Calculated properties

formula & space group & case & theory & strain-induced change in total energy [meV per atom] & uniaxial stress (tension positive) [GPa] \\
\hline
ordered Cs0.5Rb0.5CdF3 & No. 225 & +2% uniaxial strain along [111], other dimensions held & DFT-PBE & 1.277 & 1.515 \\